Calculated properties

formula  case  method  remark  result
clean copper (100) surface  ordered monolayer of the carboxylic acid C13H26O2 (R-COOH → RCOO* + ½ H2, R = dodecyl), 3.94 molecules/nm², 1 per cell  rev-vdW-DF2  not checked against measurements  SAM formation energy per molecule vs the unfunctionalized surface and gas-phase precursor (negative if exothermic) -1.87 eV; areal reaction energy ΔE/A (uncoated surface and gas as reference, ΔE < 0 favorable) -7.4 eV/nm²; WF of the uncoated surface 4.82 eV
hydroxylated α-Al2O3(0001), with 15.3 bridging OH per nm²  ordered monolayer of the aminosilane C8H21NSi (O-H* + R-SiMe2(NMe2) → O-SiMe2R* + HNMe2, R = butyl), 2.04 molecules per nm², 2 per cell  r²SCAN+rVV10 on rev-vdW-DF2 geometries  not checked against measurements  SAM formation energy per molecule vs the unfunctionalized surface and gas-phase precursor (negative if exothermic) -0.68 eV
clean molybdenum (110) surface  ordered monolayer of the sulfonic acid C4H10O3S (R-SO3H → RSO3* + ½ H2, R = butyl), 4.09 molecules/nm², 2 per cell  r²SCAN+rVV10 on rev-vdW-DF2 geometries  not checked against measurements  SAM formation energy per molecule vs the unfunctionalized surface and gas-phase precursor (negative if exothermic) -3.00 eV; WF of the uncoated surface 4.77 eV
clean tungsten (110) surface  ordered monolayer of the alcohol C18H38O (R-OH → RO* + ½ H2, R = octadecyl), 4.04 molecules/nm², 2 per cell  BEEF-vdW on rev-vdW-DF2 geometries  not checked against measurements  SAM formation energy per molecule vs the unfunctionalized surface and gas-phase precursor (negative if exothermic) -2.31 eV; WF of the uncoated surface 5.07 eV